First-principles data

1. Zn$_{2}$TiSnO$_{6}$ (R3): LDA alloy formation enthalpy from the R3c parent compounds ZnTiO$_{3}$ and ZnSnO$_{3}$ 13.83 meV atom⁻¹